Computed values

Li4Ca5Pt4 (I4/m, No. 87) by DFT (r2SCAN) => mean Bader basin volume (Li) 3.9 Å³, mean Bader basin volume (Ca) 15.2 Å³, mean Bader basin volume (Pt) 45.7 Å³
Ba2UTiTe7 (Pnma, No. 62) by r2SCAN+rVV10 => electrons per atom (filled shells, Ba 5p) 6.0, band centre from the Fermi level (filled shells, Ba 5p) -13.60 eV, electrons per atom (filled shells, U 6d) 2.5, electrons per atom (filled shells, U 5f) 3.0, band centre from the Fermi level (filled shells, U 5f) -0.68 eV, electrons per atom (filled shells, Ti 3d) 2.9